{"formula": "free-standing (111) slab of polar orthorhombic (Pca21) ZrO₂ with 6 cation layers", "case": "polar axis c, OH⁻ and H⁺ added on the positive and negative faces (1 × each), co-doped 1 Sr for Zr and 1 O vacancy per 46 Å² cell, dopants in the negative face's top cation layer", "xc": "one-shot HSE06 on r²SCAN+rVV10 orbitals and geometries", "remark": "not checked against measurements; includes a lasting rearrangement of the host", "dopant formation energy with rock-salt SrO as source and monoclinic ZrO₂ as sink [eV per Sr]": -1.347}